First-principles data

trigonal ScGeSbO6 (space group P-31c, No. 163) by DFT (r2SCAN) → ρ 5.58 g/cc, decomposition energy ΔEd (compound minus competing phases) 21 meV atom⁻¹, energy of cohesion 5.34 eV atom⁻¹
trigonal PbIn2Rh2 (space group P-3m1, No. 164) by DFT (r2SCAN) → volume 20 Å3/atom
tetragonal RuAc2 (space group I4/mcm, No. 140) by DFT (PBE) → formation energy 0.0 eV atom⁻¹
K2Cu9S6 (space group Pmm2) by DFT (r2SCAN) → ρ 4.64 g/cc, decomposition energy ΔEd (compound minus competing phases) 55 meV atom⁻¹, energy of cohesion 3.65 eV atom⁻¹, total DOS at the Fermi energy 0.23 per eV per atom
Np2CoSb3 (space group P4mm) by DFT (r2SCAN) (remark: the magnetic order is undecided) → magnetization M 0.0 μB per atom
BaIn2As2 (space group P63/mmc), (11-20) surface by r2SCAN+rVV10 → surface formation energy 0.8 J m-2
CHA zeolite SiO2 with 10 bridging S atoms by PBE perturbation theory for the electronic part and Born charges, with r2SCAN-D4 force constants → static dielectric constant 3.96
orthorhombic BiPtSb (space group Pca21, No. 29) by r2SCAN+rVV10 → volume 24 Å3/atom